{"compound": "an Al vacancy near the interface of Al2O3 on Al0.25Ga0.75N(0001)", "system": "4.1 Å into the Al0.25Ga0.75N from interface 2, the N face, (000-1), of Al0.25Ga0.75N against Al2O3, at a site bonded to 4 N", "method": "r2SCAN", "remark": "one site in one model; the defect moves or rebonds away from this site; not converged with the cell's size; the same calculation in HSE06 missed its lab check", "effective U for charge state +3 [eV]": 0.77}
{"compound": "gas-phase ligand exchange MoH2(EtCp)2 + Al(CH3)3 → MoH(EtCp)2(CH3) + AlH(CH3)2", "method": "ωB97M-V//ωB97X-D3(BJ)", "remark": "not checked against measurements", "Δ‡H at 298 K (singlet PES, referenced to separated reactants) [kJ/mol]": 141.2}
{"compound": "a single Ag adatom on Rh(111) under 3% of biaxial tension", "method": "transition-state theory on PBEsol", "remark": "not checked against measurements; only a scale, as the barrier is under 3 kT", "adatom hop rate per path along the easy diffusion direction at 250 °C [s⁻¹]": 1.4e+11, "adatom hop rate per path along the easy diffusion direction at 400 °C [s⁻¹]": 2.4e+11}
{"compound": "CH3OH* dissociating to CH3* + OH* on Ru(0001) carrying 1.9 preadsorbed (Cp) per square nanometre", "system": "1.59 nm² cell", "method": "harmonic transition-state theory on RPBE//rev-vdW-DF2", "log₁₀(k_−1/s⁻¹), reverse step, per site with θ = 1 for each reacting adsorbate, T = 300 °C": -6.1, "log10 of the reactive sticking probability at 300 °C, assuming no blocking by the layer": -19.0}
{"compound": "TiSi2(001) (Strukturbericht C54, clean surface)", "system": "surface Ti atom (bonded to H and 7 Si, and to Si of the adsorbate; level with the adsorbate-free surface's top heavy atom) beside intact adsorbed SiH2(NHtBu)2, coverage 0.64 per nm²", "method": "PBEsol ΔSCF on r2SCAN+rVV10 geometries", "remark": "its lab check passed, but had no case like this; the thin slab distorts; the surface is metastable, as it has a lower form; its calibration, in a metal, may not carry over; at best metastable, as a reacted form is lower", "Ti 2p3/2 core-level binding energy relative to EF (calibrated against one experimental peak) [eV]": 453.81}
{"compound": "bare GaAs(111)A-(2×2)", "system": "reaction PH3(g) → PH2* + H* (dissociative adsorption; PH2 goes to the Ga atom and H to the As atom) at two bonded surface atoms (bare Ga and bare As), 1.66 nm² cell", "method": "rev-vdW-DF2//r2SCAN+rVV10", "remark": "not checked against measurements", "reactant adsorption energy (negative if bound) [eV]": -0.42, "reaction energy relative to the separated reactants [eV]": -0.11}
{"compound": "diffusion of the interstitial N along the coincidence interface of RuAl(110) with Ti(0001)", "system": "matched at 10:18 surface cells, rotated by 5.3°, Ti strained by -2.2% and -4.2%", "method": "PBEsol", "remark": "the same calculation in r2SCAN missed its lab check; an idealized interface; the defect probably lies lower away from the interface", "E_segr vs the same defect in bulk RuAl (<0 = bound) [eV]": -2.47}
{"compound": "pristine (001) facet of monoclinic-phase HfO2", "system": "ordered monolayer of the thiol C11H22S (R-SH → RS* + H*, R = undec-10-enyl, H* on a surface anion), 2.53 molecules per nm², 2 per cell", "method": "rev-vdW-DF2", "remark": "this kind of calculation missed its lab check; such changes were mostly too negative; the surface may rebuild to a lower form; includes a rearrangement of the surface", "coating-induced work function change Δφ from the vacuum level shift under flat-band conditions [eV]": -0.48}
{"compound": "aluminum nitride", "space_group": "P63mc, No. 186", "system": "N-site C at a c-type TSD, Burgers vector [0001], line along [0001], lowest core structure found, one defect per 10.0 Å of line", "method": "r2SCAN", "remark": "this method missed its lab check in Si", "defect–dislocation interaction energy at defect charge q = -1, with attraction counted as positive [eV]": 1.54, "defect–dislocation interaction energy at defect charge q = +1, with attraction counted as positive [eV]": 4.42, "defect–dislocation interaction energy at defect charge q = 0, with attraction counted as positive [eV]": 2.14}
{"compound": "wurtzite gallium nitride", "system": "substitutional Ge impurity at the Ga site complexed with a N interstitial, charge +1, spin 1/2, about C1 symmetry, nucleus: N with 4 Ga at 1.93 to 1.96 Å, 2.83 Å from the atom with the most spin", "method": "PBEsol on HSE06 geometries", "isotropic ¹⁴N hfcc [MHz]": 9.71, "dipolar hyperfine coupling T of ¹⁴N (A∥ = A_iso + 2T) [MHz]": 2.37, "¹⁴N quadrupole coupling constant e²qQ/h [MHz]": -0.42, "spin-up minus spin-down electron count in the atom's Voronoi cell [electrons]": 0.047}
{"compound": "a-HfOF2", "system": "reaction Hf* + 4 F* + NH3(g) → Hf vacancy + HfF4(NH3)(g) at a top Hf atom (originally bonded to 6 F), 1.39 nm² cell", "method": "RPBE//r2SCAN+rVV10", "remark": "not checked against measurements; one site of one small amorphous model", "overall reaction energy per removed atom [eV]": 0.03}
{"compound": "In-Ga-Zn oxide (amorphous, 5:1:3 metal atomic ratio)", "system": "O atom (bonded to 2 In and 1 Ga at 1.87 to 2.13 Å), defect-free, quenched sample 5", "method": "r2SCAN with semicore states", "remark": "such values missed their lab check; a learned potential made the glass", "oxygen-17 quadrupolar coupling C_Q [MHz]": 4.70}
{"compound": "otherwise clean Si0.5Ge0.5(001) in its 2×1 reconstruction", "system": "reaction Cl* + H* → HCl(g) (recombinative desorption) at the two atoms of one dimer (Si-Cl and Si-H), 2.46 nm² cell", "method": "r2SCAN+rVV10", "remark": "one random arrangement of the alloy; the saddle may be that of another motion", "R(Cl-H) in the transition-state geometry, new bond [Å]": 1.28, "transition-state interatomic distance of the Si–H bond broken in the reaction [Å]": 4.39, "transition-state interatomic distance of the Si–Cl bond broken in the reaction [Å]": 3.47, "lower bound on the imaginary vibrational wavenumber of the transition state [cm^-1]": 23}
{"compound": "a rearranged form of fluorinated hexagonal La2O3(0001), with F, after replacing 2.5 O per nm² by 2 F each", "system": "1.20 nm² cell", "method": "r2SCAN+rVV10", "remark": "a rebuilt layer, which a real surface needn't reach; from a provisional projection", "average ICOHP of intact back bonds to F and O before modification, for surface La that bonds to 1 added F [eV]": -3.05, "ICOHP_avg of unbroken back bonds to F and O (modified surface, surface La bonded to 1 added F) [eV]": -3.36}
{"compound": "Si2CN4", "space_group": "Aea2", "system": "Hf on Si's site", "method": "DD-RSH-CAM", "remark": "spin-orbit coupling matters here, and is left out; less sure for a partly filled d or f shell; the carriers may be the host's own; a charge may not be stable", "transition level ε(−2/0) measured from the VBM [eV]": 5.86, "transition level ε(−2/0) measured down from the CBM [eV]": 1.60}
{"compound": "the second transition state in the aqueous cleavage of the In-O bond of In(OH)F(H2O)-OIn(OH)2(H2O) (a cluster model of In2O3) by H2O2 (keeping its O-O bond)", "system": "3 further explicit waters, etchant at 1 mol/L, a path on which the metal first binds the new group; at this point: In-O breaks", "method": "B3LYP-D4/C-PCM", "distance between the central In and the leaving O [Å]": 3.033, "imag. freq. (abs. value) [cm^-1]": 91}
{"compound": "(CH3)2NNH2 adsorbed on Ir(111) precovered with 1.9 hfac per nm²", "system": "1.61 nm² cell, hfac: hexafluoroacetylacetonate", "method": "RPBE//rev-vdW-DF2", "remark": "the same calculation in rev-vdW-DF2 missed its lab check on clean surfaces", "ΔE_ads (negative for stable adsorption) [eV]": -0.21}
{"compound": "diamond-cubic Ge", "space_group": "Fd-3m", "system": "Te on Ge's site, charge +1, 1 unpaired electron, no free-carrier scattering", "method": "HSE06 (partly with r2SCAN force constants) + T-matrix and Boltzmann transport", "remark": "the same calculation in r2SCAN missed its lab check on dopants that give free carriers; leaves out scattering by the defect's spin or reorientation; from a small supercell, whose images affect the defect strongly", "κL at 300 K with 1 × 10¹⁷ defects/cm³ [W/(m K)]": 66.4, "lattice thermal conductivity κL (300 K, 1e18 defects/cm³) [W/(m K)]": 65.7, "phonon contribution to the thermal conductivity at 300 K with 1 × 10¹⁹ defects per cm³ [W/(m K)]": 60.0, "lattice thermal conductivity at 300 K for a defect concentration of 1 × 10²⁰ cm⁻³ [W/(m K)]": 40.3, "lattice thermal conductivity (LTC) with 1 × 10^21 defects/cm^3 at T = 300 K [W/(m K)]": 16.5}
{"compound": "a-Al2O3 on a-InGaZnO4", "system": "Al atom (bonded to 4 O at 1.75 to 1.82 Å; 1.3 Å from the defect's centre; 0.1 Å into the amorphous InGaZnO4 from the interface) at an O vacancy with added 2 Cl (charge 0; 0.9 Å into the amorphous InGaZnO4 from the interface) in a stack", "method": "r2SCAN ΔSCF on HSE06 geometries", "remark": "atoms' shifts narrowly missed their lab check; one small model of the interface; includes a wider rearrangement of the stack; the frozen core made Al's shifts 12% off in test molecules; the band offset between the layers probably has the wrong sign", "EB − ⟨EB⟩ for Al 2p (average taken inside the amorphous Al2O3 without the defect) [eV]": -0.12}
{"compound": "ferroelectric LiNbO3", "space_group": "R3c", "system": "interstitial Pd", "method": "r2SCAN with HSE06 band edges", "remark": "a lower state may be missing; less sure for a partly filled d or f shell; the host's gap is unsure; the guest may have taken a host atom's site", "transition level ε(0/+2) measured from the VBM [eV]": 3.41, "transition level ε(0/+2) measured down from the CBM [eV]": 1.62}
{"compound": "Mg-doped polar orthorhombic Hf0.5Zr0.5O2 (Pca2₁) with Mg on 3.12% of cation sites and charge-compensating vacancies on 1.56% of O sites", "system": "(001) film at +3% biaxial strain, one quasi-random Zr16Hf15MgO63 cell, uniform polarization reversal with the polar and spacer layers swapping roles", "method": "r2SCAN+rVV10", "VTS per cation [Å^3]": 35.04, "calculated band gap (at the transition state) [eV]": 4.05}
{"compound": "hydroxyl-covered (0001) face of alpha-Al2O3 bearing 15.3 bridged OH groups per square nanometre", "system": "Sb atom (in C4H10O2Sb; bonded to 2 O, and to O of the surface) of the adsorbed product of the step O-H* + Sb(OEt)3 → O-Sb(OEt)2* + EtOH, coverage 0.73 per nm²", "method": "r2SCAN+rVV10", "remark": "the product may have lower forms", "bond distance R(Sb–O) [Å]": 2.01, "distance from adsorbate Sb to the bonded surface O atom [Å]": 1.94, "perpendicular height above the outermost heavy atom of the adsorbate-free substrate [Å]": 1.9}
{"compound": "otherwise H-terminated Ge(001)-(2×1)", "system": "reaction SiH3Cl(g) → SiH2Cl* + H* (dissociative adsorption; SiH2Cl goes to the Ge atom and H to the Sn atom) at the two atoms of one dimer (bare Ge and bare Sn), 2.56 nm² cell", "method": "HSE06-D3(BJ)//r2SCAN+rVV10", "remark": "not checked against measurements", "reactant adsorption energy (negative if bound) [eV]": -0.59, "reaction energy relative to the separated reactants [eV]": -1.52}
{"compound": "borophosphosilicate glass with three B and two P to 14 Si (modelled as Si28B6P4O75)", "system": "reaction P-O + HBr → P-Br + H-O of one molecule with one P-O bond, mean over 3 typical bonds", "method": "PBE0-D3(BJ) on r2SCAN+rVV10 geometries", "remark": "the same calculation in r2SCAN+rVV10 missed its lab check on reaction energies; the glass is a bond-switching model; at some sites it includes a lasting rearrangement of the glass", "energy of the product minus that of the free molecule plus the empty glass [eV]": 0.78}